Crystal	Space group	Case	Functional	Net spin on the atom (in its Voronoi cell) [electrons]
diamond cubic Si	Fd$\bar{3}$m	B$_\text{Si}$-Fe$_\text{i}$ pair, charge +1, spin 2, about Cs symmetry, nucleus: Si with 1 B at 2.14 Å, 3 Si at 2.37 to 2.45 Å and 1 Fe at 2.64 Å, 2.64 Å from the atom with the most spin	DD-PBE0 on HSE06 geometries	0.019